formula  space group  case  functional  computed energy gap between occupied and unoccupied states [eV]
trigonal CdAl₂SnO₆  P3̄m1  -  HSE03  0.070
triclinic Te₄Se₅  P1  -  PBEsol  0.156
trigonal MgZn₅O₆  P3m1  substitutional Ga impurity at the Zn site (site 4 of 5), Ga doping level: 20%  r2SCAN+D3(BJ)  0.000
beta-tin nitride  -  substitutional C impurity at the N site (site 2 of 2), 1 of 16 replaced  PBE+D3(BJ)  0.016